We ran DLPNO-CCSD(T)/CBS//B3LYP-D4 plus ωB97M-V/SMD solvation on H3PO4-mediated Si–O bond scission in the SiO2 model cluster Si(OSiH3)F2-OSiH3 in water (with 3 extra explicit water molecules and 1 M etchant, via an associative route) (remark: this method missed its lab check; the change with temperature is unreliable) and found that its decadic logarithm of the Eyring–Polanyi rate per bond in s⁻¹ at 80 °C with etchant at 1 mol dm⁻³ is 0.4 and its decadic logarithm of the Eyring–Polanyi rate per bond in s⁻¹ at 160 °C with etchant at 1 mol dm⁻³ is 0.7. We ran ωB97M-V/C-PCM//B3LYP-D4 on the aqueous cleavage of the Si-N bond of SiF3-N(SiH3)2 (a cluster model of silicon nitride) by water (helped by H2PO4⁻) (3 further explicit waters, etchant at 1 mol/L, associative path) (remark: this method missed its lab check; the change with temperature is unreliable; another path, with a much lower barrier, may be taken instead; ωB97M-V's Si-N barriers are far below those from measured etch rates) and found that its decadic logarithm of the Eyring–Polanyi rate per bond in s⁻¹ at 80 °C with etchant at 1 mol dm⁻³ is 5.5 and its decadic logarithm of the Eyring–Polanyi rate per bond in s⁻¹ at 160 °C with etchant at 1 mol dm⁻³ is 5.0. When Si–N bond cleavage in SiH3-NHSiH3 (a cluster model of H-rich nitride or polysilazane) by HF2⁻ in aqueous solution (with 3 extra explicit water molecules and 1 M etchant, via an associative route) is calculated with ωB97M-V/C-PCM//B3LYP-D4 (remark: this method missed its lab check; the change with temperature is unreliable; ωB97M-V's Si-N barriers are far below those from measured etch rates), the decadic logarithm of the Eyring–Polanyi rate per bond in s⁻¹ at 80 °C with etchant at 1 mol dm⁻³ is 3.6. We ran PBE0-D3(BJ)/SMD//B3LYP-D4 on aqueous H2O2 oxidation, with HCl participating, of the Ge–Si bond in a cluster mimicking SiGe (Ge(SiH3)(OH)2-SiH3) (3 more explicit waters, c(etchant) = 1 mol/L, etchant preassembled, oxidation in multiple steps) (remark: this method missed its lab check; the change with temperature is unreliable; ωB97M-V's barriers for Ge and SiGe are far above those from measured etch rates) and found that its decadic logarithm of the Eyring–Polanyi rate per bond in s⁻¹ at 80 °C with the pre-formed etchant complex at 1 mol dm⁻³ is -0.3. When the Ge–H bond-breaking reaction between the OH⁻ anion and the Ge model cluster GeH2(GeH3)-H with water as solvent (microsolvated by 3 additional H2O, c(etchant) = 1 mol/L, direct path without an adduct) is calculated with LC-ωPBE-D3(BJ)/SMD//B3LYP-D4 (remark: this method missed its lab check; the change with temperature is unreliable; rough, as its top isn't a saddle; ωB97M-V's barriers for Ge and SiGe are far above those from measured etch rates), the decadic logarithm of the Eyring–Polanyi rate per bond in s⁻¹ at 80 °C with etchant at 1 mol dm⁻³ is -8.1. When aqueous-phase scission of the zirconium–oxygen bond in ZrF3-OZr(OH)3 (a molecular model for ZrO2) by the HF2⁻ ion (3 additional explicit H₂O, etchant at 1 mol L⁻¹, path starting with binding of the new group at the metal center) is calculated with LC-ωPBE-D3(BJ)/SMD//B3LYP-D4 (remark: this method missed its lab check; the change with temperature is unreliable; the metal has fewer neighbors than in many solids, so may react far more easily than its film; the metal may hold too few waters; ωB97M-V's barriers on metals are below measured ones; forms with a further bridge, which can be much lower, were left out), the decadic logarithm of the Eyring–Polanyi rate per bond in s⁻¹ at 80 °C with etchant at 1 mol dm⁻³ is 5.2. When aqueous-phase scission of the silicon–oxygen bond in Si(OH)2F-OSi(OH)3 (a molecular model for SiO2) by the H2F3⁻ ion (with 3 extra explicit water molecules and 1 M etchant, via an associative route) is calculated with ωB97M-V/C-PCM//B3LYP-D4 (remark: this method missed its lab check; the change with temperature is unreliable), the decadic logarithm of the Eyring–Polanyi rate per bond in s⁻¹ at 80 °C with etchant at 1 mol dm⁻³ is 6.9. When the H3PO4-assisted Si-O hydrolysis step in aqueous etching of SiO2 (modeled by the SiF3-OSi(OH)2F cluster) (with 3 extra explicit water molecules and 1 M etchant, via an associative route) is calculated with PBE0-D3(BJ)/SMD//B3LYP-D4 (remark: this method missed its lab check; the change with temperature is unreliable; rough, as its top isn't a saddle), the decadic logarithm of the Eyring–Polanyi rate per bond in s⁻¹ at 80 °C with etchant at 1 mol dm⁻³ is 5.4 and the decadic logarithm of the Eyring–Polanyi rate per bond in s⁻¹ at 160 °C with etchant at 1 mol dm⁻³ is 4.6. We ran PBE0-D3(BJ)/SMD//B3LYP-D4 on HF-mediated In–Sb bond scission in the InSb model cluster InCl2(H2O)-SbH2 in water (3 additional explicit H₂O, etchant at 1 mol L⁻¹, path starting with binding of the new group at the metal center) (remark: this method missed its lab check; the change with temperature is unreliable; the metal has fewer neighbors than in many solids, so may react far more easily than its film; the metal may hold too few waters; ωB97M-V's barriers on metals are below measured ones) and found that its decadic logarithm of the Eyring–Polanyi rate per bond in s⁻¹ at 80 °C with etchant at 1 mol dm⁻³ is -2.8. We ran r2SCAN-D4/SMD//B3LYP-D4 on HCl-mediated In–As bond scission in the InAs model cluster InCl2(H2O)-AsH2 in water (3 extra explicit H2O, [preassociated etchant] = 1 M, via initial coordination of the entering group to the metal) (remark: this method missed its lab check; the change with temperature is unreliable; the metal has fewer neighbors than in many solids, so may react far more easily than its film; the metal may hold too few waters; ωB97M-V's barriers on metals are below measured ones) and found that its decadic logarithm of the Eyring–Polanyi rate per bond in s⁻¹ at 80 °C with the pre-formed etchant complex at 1 mol dm⁻³ is 6.0. When the aqueous cleavage of the Si-F bond of Si(OSiH3)3-F (a cluster model of fluorinated SiO2) by acid hydrolysis with H3O⁺ (with 3 extra explicit water molecules and 1 M etchant, via an associative route) is calculated with PBE0-D3(BJ)/SMD//B3LYP-D4 (remark: this method missed its lab check; the change with temperature is unreliable; probably too high, as the hydronium must stay beside the bond), the decadic logarithm of the Eyring–Polanyi rate per bond in s⁻¹ at 80 °C with etchant at 1 mol dm⁻³ is -5.1 and the decadic logarithm of the Eyring–Polanyi rate per bond in s⁻¹ at 160 °C with etchant at 1 mol dm⁻³ is -3.8. When cleavage of the Si–C bond in Si(OSiH3)3-CH3, a molecular model of low-k organosilicate glass, by aqueous HF + H3O⁺ (3 additional explicit water molecules, 1 M preassociated etchant, associative pathway) is calculated with r2SCAN-D4/SMD//B3LYP-D4 (remark: this method missed its lab check; the change with temperature is unreliable), the decadic logarithm of the Eyring–Polanyi rate per bond in s⁻¹ at 80 °C with the pre-formed etchant complex at 1 mol dm⁻³ is -13.1. When the reaction in water of the HF2⁻ anion with the silicon nitride model compound Si(NH2)(OH)2-N(SiH3)2 to break the Si–N bond (with 3 extra explicit water molecules and 1 M etchant, via an associative route) is calculated with LC-ωPBE-D3(BJ)/SMD//B3LYP-D4 (remark: this method missed its lab check; the change with temperature is unreliable; probably overstates the barrier, as another protonated group would leave first; ωB97M-V's Si-N barriers are far below those from measured etch rates), the decadic logarithm of the Eyring–Polanyi rate per bond in s⁻¹ at 80 °C with etchant at 1 mol dm⁻³ is 3.5. When the rupture of the Ge–H bond of the Ge model cluster GeH(GeH3)2–H by HF(aq) (microsolvated by 3 additional H2O, c(etchant) = 1 mol/L, direct path without an adduct) is calculated with ωB97M-V/C-PCM//B3LYP-D4 (remark: this method missed its lab check; the change with temperature is unreliable; ωB97M-V's barriers for Ge and SiGe are far above those from measured etch rates), the decadic logarithm of the Eyring–Polanyi rate per bond in s⁻¹ at 80 °C with etchant at 1 mol dm⁻³ is -11.4. We ran ωB97M-V/C-PCM//B3LYP-D4 on the aqueous cleavage of the Ti-N bond of Ti(OH)3-NHTi(OH)3 (a cluster model of the oxidised surface of a nitride of Ti) by NH2OH (by its O) (3 additional explicit H₂O, etchant at 1 mol L⁻¹, path starting with binding of the new group at the metal center) (remark: this method missed its lab check; the change with temperature is unreliable; rough, as its top isn't a saddle; the metal has fewer neighbors than in many solids, so may react far more easily than its film; the metal may hold too few waters; ωB97M-V's barriers on metals are below measured ones; forms with a further bridge, which can be much lower, were left out) and found that its decadic logarithm of the Eyring–Polanyi rate per bond in s⁻¹ at 80 °C with etchant at 1 mol dm⁻³ is 7.9. We ran PBE0-D3(BJ)/SMD//B3LYP-D4 on the aqueous Si-Si cleavage reaction between HF and the Si(OH)3-SiH3 cluster model of silicon (with 2 extra explicit water molecules and 1 M etchant, via an associative route) (remark: this method missed its lab check; the change with temperature is unreliable) and found that its decadic logarithm of the Eyring–Polanyi rate per bond in s⁻¹ at 80 °C with etchant at 1 mol dm⁻³ is -1.2. We ran PBE0-D3(BJ)/SMD//B3LYP-D4 on aqueous-phase scission of the germanium–silicon bond in Ge(SiH3)3-SiH3 (a molecular model for SiGe) by the HF2⁻ ion (microsolvated by 3 additional H2O, c(etchant) = 1 mol/L, direct path without an adduct) (remark: this method missed its lab check; the change with temperature is unreliable; ωB97M-V's barriers for Ge and SiGe are far above those from measured etch rates) and found that its decadic logarithm of the Eyring–Polanyi rate per bond in s⁻¹ at 80 °C with etchant at 1 mol dm⁻³ is -16.2. When Si-N bond scission by aqueous HF in SiF3-NHSiH3 (a model cluster for Si3N4) (with 3 extra explicit water molecules and 1 M etchant, via an associative route) is calculated with DLPNO-CCSD(T)/CBS//B3LYP-D4 plus ωB97M-V/SMD solvation (remark: this method missed its lab check; the change with temperature is unreliable; ωB97M-V's Si-N barriers are far below those from measured etch rates), the decadic logarithm of the Eyring–Polanyi rate per bond in s⁻¹ at 80 °C with etchant at 1 mol dm⁻³ is 5.3. We ran PBE0-D3(BJ)/SMD//B3LYP-D4 on the aqueous cleavage of the Si-O bond of Si(OH)-O at a bridgehead of the cage Si(OSiH2O)3SiH (a cluster model of SiO2) by OH⁻ (with 3 extra explicit water molecules and 1 M etchant, via an associative route) (remark: this method missed its lab check; the change with temperature is unreliable) and found that its decadic logarithm of the Eyring–Polanyi rate per bond in s⁻¹ at 80 °C with etchant at 1 mol dm⁻³ is 3.1. When aqueous-phase Si–O bond scission in the SiO2 cluster model Si(OSiH3)F2-OSiH3 by HF in the presence of acetic acid (3 additional explicit water molecules, 1 M preassociated etchant, associative pathway) is calculated with LC-ωPBE-D3(BJ)/SMD//B3LYP-D4 (remark: this method missed its lab check; the change with temperature is unreliable), the decadic logarithm of the Eyring–Polanyi rate per bond in s⁻¹ at 80 °C with the pre-formed etchant complex at 1 mol dm⁻³ is 5.1. We ran LC-ωPBE-D3(BJ)/SMD//B3LYP-D4 on the aqueous cleavage of the Si-O bond of SiF3-OSiH3 (a cluster model of SiO2) by H2SO4 (3 further explicit waters, etchant at 1 mol/L, its parts already together, associative path) (remark: this method missed its lab check; the change with temperature is unreliable) and found that its decadic logarithm of the Eyring–Polanyi rate per bond in s⁻¹ at 80 °C with the pre-formed etchant complex at 1 mol dm⁻³ is 1.0 and its decadic logarithm of the Eyring–Polanyi rate per bond in s⁻¹ at 160 °C with the pre-formed etchant complex at 1 mol dm⁻³ is 1.4. We ran LC-ωPBE-D3(BJ)/SMD//B3LYP-D4 on the aqueous cleavage of the Si-F bond of Si(OSiH3)(OH)2-F (a cluster model of fluorinated SiO2) by OH⁻ (3 further explicit waters, etchant at 1 mol/L, associative path) (remark: this method missed its lab check; the change with temperature is unreliable) and found that its decadic logarithm of the Eyring–Polanyi rate per bond in s⁻¹ at 80 °C with etchant at 1 mol dm⁻³ is 5.3. We ran PBE0-D3(BJ)/SMD//B3LYP-D4 on the aqueous cleavage of the Si-Si bond of SiH(OH)-SiH2 in the ring SiH(OH)(SiH2)3 (a cluster model of amorphous silicon) by HF (with 3 extra explicit water molecules and 1 M etchant, via an associative route) (remark: this method missed its lab check; the change with temperature is unreliable) and found that its decadic logarithm of the Eyring–Polanyi rate per bond in s⁻¹ at 80 °C with etchant at 1 mol dm⁻³ is 3.3. We ran LC-ωPBE-D3(BJ)/SMD//B3LYP-D4 on the aqueous oxidation of the Si-H bond of Si(GeH3)F2-H (a cluster model of SiGe) by peracetic acid (3 further explicit waters, etchant at 1 mol/L, multistep oxidation) (remark: this method missed its lab check; the change with temperature is unreliable) and found that its decadic logarithm of the Eyring–Polanyi rate per bond in s⁻¹ at 80 °C with etchant at 1 mol dm⁻³ is -1.9. We ran PBE0-D3(BJ)/SMD//B3LYP-D4 on the aqueous oxidation of the Si-Si bond of SiF3-Si(SiH3)3 (a cluster model of silicon) by HO2⁻ (3 further explicit waters, etchant at 1 mol/L, multistep oxidation) (remark: this method missed its lab check; the change with temperature is unreliable) and found that its decadic logarithm of the Eyring–Polanyi rate per bond in s⁻¹ at 80 °C with etchant at 1 mol dm⁻³ is 7.6. When the cleavage of the Si–Ge bond by aqueous F⁻ in the SiH2F-GeH3 cluster model of SiGe (with 3 extra explicit water molecules and 1 M etchant, via an associative route) is calculated with LC-ωPBE-D3(BJ)/SMD//B3LYP-D4 (remark: this method missed its lab check; the change with temperature is unreliable; ωB97M-V's barriers for Ge and SiGe are far above those from measured etch rates), the decadic logarithm of the Eyring–Polanyi rate per bond in s⁻¹ at 80 °C with etchant at 1 mol dm⁻³ is 0.6. When Ge-Si hydrolysis aided by H2NCH2CH2NH2 (aqueous, SiGe modeled as the cluster Ge(SiH3)(OH)2-SiH3) (with 3 extra explicit water molecules and 1 M etchant, via an associative route) is calculated with r2SCAN-D4/SMD//B3LYP-D4 (remark: this method missed its lab check; the change with temperature is unreliable; ωB97M-V's barriers for Ge and SiGe are far above those from measured etch rates), the decadic logarithm of the Eyring–Polanyi rate per bond in s⁻¹ at 80 °C with etchant at 1 mol dm⁻³ is -2.0. When F⁻-induced Si–C bond rupture in Si(OH)3-CH2SiH3 (a molecular model of SiC or SiCO) in aqueous media (no further explicit waters, etchant at 1 mol/L, associative path) is calculated with r2SCAN-D4/SMD//B3LYP-D4 (remark: this method missed its lab check; the change with temperature is unreliable; B3LYP-D4 and ωB97M-V disagree, so the saddle may be misplaced; with so few waters the separated reactants lie too high, so the etchant seems too reactive), the decadic logarithm of the Eyring–Polanyi rate per bond in s⁻¹ at 80 °C with etchant at 1 mol dm⁻³ is 0.6. When aqueous germanium–germanium bond oxidation in the Ge(GeH3)2F–GeH3 cluster model of Ge with HO2⁻ as the oxidant (3 extra explicit H2O, [etchant] = 1 M, multistep oxidation pathway) is calculated with PBE0-D3(BJ)/SMD//B3LYP-D4 (remark: this method missed its lab check; the change with temperature is unreliable; ωB97M-V's barriers for Ge and SiGe are far above those from measured etch rates), the decadic logarithm of the Eyring–Polanyi rate per bond in s⁻¹ at 80 °C with etchant at 1 mol dm⁻³ is 1.9. We ran PBE0-D3(BJ)/SMD//B3LYP-D4 on aqueous-phase scission of the gallium–arsenic bond in Ga(OH)2(H2O)-AsH2 (a molecular model for GaAs) by the OH⁻ ion (no further explicit waters, etchant at 1 mol/L, hydrolysis) (remark: this method missed its lab check; the change with temperature is unreliable; the metal has fewer neighbors than in many solids, so may react far more easily than its film; the metal may hold too few waters; with so few waters the separated reactants lie too high, so the etchant seems too reactive; ωB97M-V's barriers on metals are below measured ones) and found that its decadic logarithm of the Eyring–Polanyi rate per bond in s⁻¹ at 80 °C with etchant at 1 mol dm⁻³ is -0.7. We ran r2SCAN-D4/SMD//B3LYP-D4 on the aqueous cleavage of the Si-H bond of Si(OSiH3)(SiH3)2-H (a cluster model of silicon's native oxide) by OH⁻ (3 further explicit waters, etchant at 1 mol/L, associative path) (remark: this method missed its lab check; the change with temperature is unreliable; rough, as its top isn't a saddle) and found that its decadic logarithm of the Eyring–Polanyi rate per bond in s⁻¹ at 80 °C with etchant at 1 mol dm⁻³ is 6.2. When acid hydrolysis of the Si–N bond in the silicon nitride cluster model Si(NH2)(OH)2-NHSiH3 by H3O⁺ in aqueous solution (with 3 extra explicit water molecules and 1 M etchant, via an associative route) is calculated with PBE0-D3(BJ)/SMD//B3LYP-D4 (remark: this method missed its lab check; the change with temperature is unreliable; ωB97M-V's Si-N barriers are far below those from measured etch rates), the decadic logarithm of the Eyring–Polanyi rate per bond in s⁻¹ at 80 °C with etchant at 1 mol dm⁻³ is 9.1 and the decadic logarithm of the Eyring–Polanyi rate per bond in s⁻¹ at 160 °C with etchant at 1 mol dm⁻³ is 8.8.